Simulation summary

Sc2Ni2Rh4P (I4/mmm) by r2SCAN meta-GGA → plasma frequency ωp 2.87 eV, rms band velocity at the Fermi level 2.63 ×10⁵ m/s, ρ·λ 17.5 ×10⁻¹⁶ Ω m², lowest plasma frequency ωp 2.45 eV, maximum plasma energy ħω_p 3.06 eV, ρ × λ (best axis) 15.9 ×10⁻¹⁶ Ω m²
Ba2AcRhO6 (C2/m) by r2SCAN meta-GGA → spontaneous magnetization 0.14 T, Fermi-level spin polarization -100 %
La4AgGa (P4/mcc) by r2SCAN meta-GGA → ⟨V_Bader⟩(La) 31.3 Å3, ⟨V_Bader⟩(Ag) 27.7 Å3, ⟨V_Bader⟩(Ga) 26.7 Å3
SrPdF4 (I4/mcm) by r2SCAN meta-GGA → linear pressure coefficient of Eg 3.9 meV/GPa, theoretical dE_g/d ln V -0.28 eV, theoretical aV (lowest direct gap) -0.28 eV, incompressibility K 72.8 GPa
Ta5CrMn4 (P4/mmm) by r2SCAN meta-GGA → unscreened Drude plasma energy 4.33 eV, minimum unscreened plasma energy over polarizations 3.83 eV, energy of the lowest-lying plasmon 22.49 eV, total solar absorptance of an opaque surface 44 %, luminous transmittance T_lum for a 10 nm thin film 12 %, hyperbolic bandwidth 0.00 eV
Co2RuIr2 (P-3m1) by r2SCAN meta-GGA → density of electronic states at εF 0.83 per eV per atom
La2Zn (P4/mmm) by r2SCAN meta-GGA → log-log slope of magnetic moment versus volume 1.75, incompressibility K 36.5 GPa
Bi2InTe4 (R-3m) by r2SCAN+rVV10 (remark: metallic, and in good metals electrons carry most of the heat) → PBEsol+SOC carrier thermal conductivity LσT at room temperature 6.7 W m-1 K-1, B/G 2.58, compressional wave velocity 2.62 km/s, vt 1.32 km/s, average sound velocity 1.48 km/s, Debye characteristic temperature 137 K, κL,min 0.28 W m-1 K-1